First-principles data

C₁₀H₁₄N₄O₃ in P-1, no. 2, external pressure of 2 GPa by r2SCAN+D3(BJ) (remark: doubtful) -> hole eff. mass (directional harmonic avg.) 6.886 m0
CsLiTeBr₄Cl₂ in C2, no. 5 by r²SCAN (remark: doubtful) -> hole eff. mass (directional harmonic avg.) 5.381 m0